Computed values

formula	system	method	remark	lowest barrier for a single hop [eV]
interstitially incorporated In in amorphous W4N	initially placed in the largest voids and relaxed, averaged over sites	PBEsol on r2SCAN geometries	the same calculation in r2SCAN missed its lab check; a learned potential made the glass; a lower path may be missing; other atoms move most in some hops; single hops understate the barrier to diffusion	2.65